Crystal; Case; Method; Shortest bond from adsorbate C to surface Ru [Å]; Shortest bond from adsorbate O to surface Ru [Å]
trifluoroacetylacetone (enol) adsorbed on Ru(0001), with a quarter layer of O in hcp hollows (2×2); adsorbed as the whole molecule, 0.99 per square nanometre; r²SCAN+rVV10; 2.11; 2.12